Computed values

compound  symmetry  system  functional  remark  formation energy [eV]
Ba2CdTeO6  Fm-3m  neutral Ba vacancy, 30-atom cell, from the pure elements  hybrid DFT (HSE06)  doubtful: it includes the strain energy of another functional's geometry  10.79
AcNaTe₂  R3̄m  neutral actinium self-interstitial, 28-atom cell, from the pure elements  MACE-MPA-0 (machine-learned potential)  doubtful: a label or description may not fit the structure that was computed  0.51
Zn₈ScMg₃  P3m1  neutral missing zinc atom (site 3 of 4), 36-atom cell, from the pure elements  PET-OMat-S (machine-learned potential)  -  0.86
Co₅Ti₃B₂  P4/mbm  neutral carbon interstitial defect, 40-atom cell, from the pure elements  PET-OMat-S (machine-learned potential)  -  0.97
AlZrSr₂O₆  Fm3̄m  neutral missing zirconium atom, 40-atom cell, from the pure elements  DFT (PBEsol)  -  16.75
PdFe₁₅  Pm3̄m  neutral missing iron atom (site 1 of 4), 32-atom cell, Fe-rich  DFT (LDA)  -  1.88
ordered SrMg₀.₂₅Zn₀.₇₅  Pmm2  neutral missing zinc atom (7-fold site), 32-atom cell, from the pure elements  hybrid DFT (HSE06)  doubtful: it includes the strain energy of another functional's geometry  0.54
ordered MoS₀.₂₅SeTe₀.₇₅  Cm  neutral missing selenium atom (site 2 of 4), 24-atom cell, from the pure elements  DFT (LDA)  doubtful: it includes the strain energy of another functional's geometry  3.62
C40 NbGe₂  -  neutral germanium antisite on the niobium site, 27-atom cell, Ge-rich  AM05  doubtful: it includes the strain energy of another functional's geometry  2.22
Zr4AlC2Sb  P-6m2  neutral Zr-on-Sb antisite, 32-atom cell, from the pure elements  hybrid DFT (HSE06)  doubtful: it includes the strain energy of another functional's geometry  2.11
SnSc₂MgN₄  Pmm2  neutral missing nitrogen atom (next to 2 Mg, 2 Sc and 1 Sn), 32-atom cell, from the pure elements  hybrid DFT (HSE06)  doubtful: it includes the strain energy of another functional's geometry  2.23
Rb2NaNbOF5  I4mm  neutral Rb vacancy, 30-atom cell, from the pure elements  DFT (r2SCAN)  -  1.22
Ti12InSn3  Pmmm  neutral Ti vacancy (site 4 of 5), 32-atom cell, from the pure elements  hybrid DFT (HSE06)  doubtful: it includes the strain energy of another functional's geometry  1.55
YLa₂MgO  P4/mmm  neutral lanthanum antisite on the magnesium site, 40-atom cell, from the pure elements  DFT (r2SCAN)  -  0.82
Rh₆ScAs₄  P6̄m2  neutral missing rhodium atom (11-fold site), 33-atom cell, from the pure elements  hybrid DFT (HSE06)  doubtful: it includes the strain energy of another functional's geometry  1.27
Mg2CdZn5O8  R3m  neutral Mg-on-Zn antisite (site 2 of 5), 48-atom cell, from the pure elements  r2SCAN+D3(BJ)-ATM  -  -2.47